BF3 adsorbed on bare monoclinic HfO2(001), coverage 0.95 per nm², reacted: split into BF2 (on Hf and O) and F (on Hf), 1 B-F bond opened
functional: rev-vdW-DF2//r2SCAN+rVV10
remark: not checked against measurements; the surface is metastable, as it has a lower form; other products may be lower
reactive adsorption energy from the gas (negative if exothermic): -3.75 eV